Computed values

According to LDA (VWN), hexagonal close-packed platinum has a density of states N(E) averaged over approximately EF ± 0.2 eV of 1.716 states/eV per atom and an avg. Fermi velocity vF of 3.574 10⁵ m/s.